First-principles data

r²SCAN+SOC run on Mg-Au-Sn compound Mg3Au4Sn (Im-3m), Sn-site Sb (Sb(Sn)), 1 of 4 replaced finished: energy of substitution = 0.51 eV
DFT (r2SCAN) run on Y8GaP3Se4 (R-3m), Se-site Te (Te(Se)) (site 2 of 2), 1 of 8 replaced finished: energy of substitution = 1.13 eV
mBEEF run on 1T-TiS2 (P-3m1), Sb substituting for S, 1 in 18 (remark: doubtful: it includes the strain energy of another functional's geometry) finished: energy of substitution = 2.53 eV
DFT (r2SCAN) run on triclinic Ag2Mo2O7, Ag-site Mg (Mg(Ag)) (5-fold site), 1 of 8 replaced finished: energy of substitution = -4.06 eV
DFT-PBEsol run on Fe-Rh-Co compound FeRhCo2 (I-4m2), Rh-site Mn (Mn(Rh)), 1 of 8 replaced (remark: doubtful) finished: energy of substitution = -0.30 eV
PET-MAD-S 1.6 (machine-learned potential) run on copper silicide Cu5Si (Cm), Si-site Ge (Ge(Si)), 1 of 6 replaced finished: energy of substitution = 0.53 eV
PET-MAD-S 1.6 (machine-learned potential) run on La4PtSeS2 (P2/m), S-site N (N(S)) (site 1 of 2), 1 of 8 replaced finished: energy of substitution = 1.95 eV
hybrid DFT (HSE06) run on orthorhombic LaInO3 (Pnma), Ca substituting for La, 1 in 8 (remark: doubtful: it includes the strain energy of another functional's geometry) finished: energy of substitution = 4.74 eV
AM05 run on In5N3P2 (Cm), Sn substituting for In (site 3 of 5), 1 in 15 (remark: doubtful: it includes the strain energy of another functional's geometry) finished: energy of substitution = 0.23 eV
r²SCAN+rVV10 run on chromium aluminum phosphide Cr6AlP (Pm-3), Cr-site Fe (Fe(Cr)), 1 of 24 replaced finished: energy of substitution = 0.75 eV
optB88-vdW run on Ti2AlC MAX phase (P63/mmc), Ir substituting for Al, 1 in 8 (remark: doubtful: it includes the strain energy of another functional's geometry) finished: energy of substitution = 0.46 eV
TM run on pyrite-type SnO2 (Pa-3), Sn-site Rh (Rh(Sn)), 1 of 16 replaced (remark: doubtful: it includes the strain energy of another functional's geometry) finished: energy of substitution = 3.79 eV